| formula | symmetry | system | method | remark | result |
|---|---|---|---|---|---|
| TaN(100) (cubic, clean, distorted) | - | W atom (bonded to 4 N, and to N of the surface) of intact adsorbed W(NtBu)2(NMe2)2, coverage 0.65 per nm² | PBEsol ΔSCF on r2SCAN+rVV10 geometries | not checked against measurements; the thin slab distorts; the surface is metastable, as it has a lower form; the slab is probably too thin, so it may be 0.4 eV off; at best metastable, as a reacted form is lower; a bond of the surface opens; less sure for a transition metal in a compound | core-level W 4f7/2 binding-energy shift (relative to W bonded to 4 N in gaseous W(NtBu)2(NMe2)2, after adding the adsorbate-free surface's work function) -1.73 eV |
| bilayer of GaSe-type Ga2SSe (S-Ga-Ga-Se from the bottom) in AbbA CbbC stacking | - | sites lettered from the bottom, anions in capitals | HSE06-D3(BJ) on r2SCAN+rVV10 geometries | not checked against measurements | out-of-plane potential difference (top minus bottom, in vacuum) 425.3 mV |
| second transition state in the aqueous cleavage of the Si-O bond of SiF3-OTi(OH)3 (a cluster model of a silicate of Ti) by water | - | 3 further explicit waters, in pure water, associative path; at this point: H transfer | ωB97M-V/SMD//B3LYP-D4 | - | bond order (Wiberg) of the Si–O linkage to the departing fragment 0.53; charge of the central Si in Knizia's intrinsic atomic orbital scheme 2.01 e; leaving-oxygen IAO charge -0.86 e |
| transition state of the gas-phase oxygen transfer Mo(EtCp)2 + N2O → MoO(EtCp)2 + N2 | - | singlet path | ωB97X-D3(BJ) | - | magnitude of the imaginary vibrational frequency 255 cm⁻¹; bond length d_Mo–N of the additional bond between the two reacting species 2.19 angstrom; order of the additional molybdenum-nitrogen bond between the two reacting species from Mayer analysis 0.45; sum of Hirshfeld atomic charges Σq over the fragment from reactant 1 0.55 e |
| amorphous In2O3 | - | O atom (bonded to 4 In at 2.10 to 2.49 Å) (the lower in coupling of 2 such), defect-free, quenched sample 6 | r2SCAN with semicore states | such values missed their lab check; a learned potential made the glass | C_Q(¹⁷O) 2.42 MHz |
| amorphous indium-zinc oxide (1:2 In:Zn) | - | Zn atom (bonded to 4 O; 3.90 Å from the defect) at an O vacancy with two H 4.1 and 4.2 Å away (charge 0; as two H on metals; the missing O was bonded to 4 In; the metals nearest to the vacant site are In at 2.3 Å, In at 2.6 Å, In at 2.6 Å, In at 2.8 Å and Zn at 3.0 Å) | HSE06 on r2SCAN geometries | such values missed their lab check; a learned potential made the glass | C_Q(⁶⁷Zn) 14.7 MHz |
| polar orthorhombic (Pca21) HfO2 with Ba on 6.25% of the cation sites and Ta on 12.5% of the cation sites | - | stress-free, one quasi-random Hf26Ta4Ba2O64 cell | r2SCAN+rVV10 | not checked against measurements | unit-cell dimension a 5.269 angstrom; b-axis length 5.061 angstrom; lattice parameter c 5.069 angstrom |
| α-AlF<sub>3</sub>(01-12), 5c site | - | ligand transfer F* + Si(CH3)3(NMe2) → NMe2* + SiF(CH3)3, which hands NMe2 to a top Al atom (originally bonded to 5 F), 1.92 nm² cell | ωB97M-V//r2SCAN+rVV10 | r2SCAN+rVV10 missed its lab check on barriers; the product has a lower form | overall activation energy with desorption included, taken as the largest climb from any state to a later one 2.59 eV |
| surface reaction CH<sub>3</sub>CH(CH<sub>3</sub>)O_ads → CH<sub>3</sub>CH(CH<sub>2</sub>)O_ads + H_ads on C54-type TiSi<sub>2</sub>(131) terminated by both Si and Ti atoms (axis convention a < b < c) | - | - | harmonic transition-state theory on optB88-vdW//rev-vdW-DF2 | the same calculation in rev-vdW-DF2 missed its lab check on barriers | base-10 logarithm of the forward reaction rate constant in s⁻¹ at 200 °C -0.8; base-10 logarithm of the forward reaction rate constant in s⁻¹ at 300 °C 1.4; base-10 logarithm of the forward reaction rate constant in s⁻¹ at 400 °C 2.9; log10 k<sub>b</sub> (s⁻¹ per site, unit coverages) at 300 °C 3.8 |
| a free-standing (011) film of 16 cation layers cut from polar orthorhombic (Pca21) Hf0.5Zr0.5O2 | - | polar axis c, Hf and Zr in alternate planes, bare | r2SCAN+rVV10 | not checked against measurements; it may have no barrier to the lower form; only metastable | average bond length in cation layer 13 from the positive polar surface 2.125 angstrom; average bond length in cation layer 14 from the positive polar surface 2.126 angstrom; average bond length in cation layer 15 from the positive polar surface 2.132 angstrom; average bond length in cation layer 16 from the positive polar surface 2.082 angstrom |
| intermediate of the gas-phase protolysis Ru(C2H5)Cp(CO)2 + CH3CH(CH3)OH → Ru(CH3CH(CH3)O)Cp(CO)2 + C2H6 | - | singlet, in which the incoming O or N is bound to a CO's carbon, off the path | ωB97X-D3(BJ) | - | relative entropy at 298 K and 1 bar (vs. separated reactants) -182.4 J/(mol K); bond length d_Ru–H of the additional bond between the two reacting species 1.87 angstrom; order of the additional ruthenium-hydrogen bond between the two reacting species from Mayer analysis 0.19; bond length d_C–O of the additional bond between the two reacting species 1.38 angstrom; order of the additional carbon-oxygen bond between the two reacting species from Mayer analysis 0.88; sum of Hirshfeld atomic charges Σq over the fragment from reactant 1 0.01 e |
| rock-salt AlN co-doped with 16.7 at.% Ga and 16.7 at.% Lu (cation basis) | - | stress-free, one quasi-random Al32Ga8Lu8N48 cell | HSE06 on r2SCAN+rVV10 geometries | not checked against measurements | valence band top measured from that of the wurtzite phase, using anion alignment 0.77 eV; CBM relative to wurtzite CBM (aligned at the anions) 0.31 eV |
| SiO<sub>2</sub>(101) (α-cristobalite, single SiOH: 4.9 nm⁻²) | - | C atom (in a molecule with no bond to the surface; bonded to N and 3 C; one of 2 alike) of intact adsorbed Mo(NtBu)2(NMe2)2, coverage 0.61 per nm² | r2SCAN on r2SCAN+rVV10 geometries | - | Bader charge on C in the ground state 0.42 e; final-state partial charge on C from Bader analysis, including the charge of the core hole -0.68 e; core-hole-induced increase in the adsorbate's Bader electron count (overestimates CT) 0.05; full span of initial-state C 1s XPS shifts within the set of like atoms (highest − lowest) 0.32 eV |
| Mo(OH)<sub>3</sub>F<sub>3</sub> + H<sub>2</sub>O → Mo(OH)<sub>4</sub>F<sub>2</sub> + HF protolysis transition state in the gas phase | - | singlet path | ωB97X-D3(BJ) | - | length of the breaking Mo–F bond 2.46 angstrom; Mayer bond order of the breaking Mo–F bond 0.33; length of the breaking H–O bond 1.43 angstrom; Mayer bond order of the breaking H–O bond 0.22; length of the forming Mo–O bond 2.06 angstrom; MBO(Mo···O) for the bond being formed 0.73 |
| alpha-Al<sub>2</sub>O<sub>3</sub> | R-3c | F on the O site adjacent to a vacant O site, net spin 0 μB at charge +3 and 1 μB at charge +2, in a metastable form at charge +2 | r²SCAN | the pair isn't bound at some charges | total mass-weighted distortion ΔQ (+3/+2) 2.09 amu^½ Å; largest atom displacement on changing charge state, +3/+2 0.23 angstrom |
| bare (110) face of Ni | - | recoil ejection of Ni from the surface, kick along the outward normal to the Ni atom, which has 7 Ni-Ni bonds to the surface and is outermost, 0.68 nm² cell at 0 K, one trajectory after a recoil of 5.728 eV | r2SCAN molecular dynamics | - | normal component of the Ni kinetic energy after 13.68 fs 4.88 eV; normal component of the Ni kinetic energy after 25.4 fs 3.90 eV; normal component of the Ni kinetic energy after 41.56 fs 2.78 eV; normal component of the Ni kinetic energy after 60.96 fs 1.87 eV; normal component of the Ni kinetic energy after 80.51 fs 1.29 eV; normal component of the Ni kinetic energy after 109.64 fs 0.79 eV |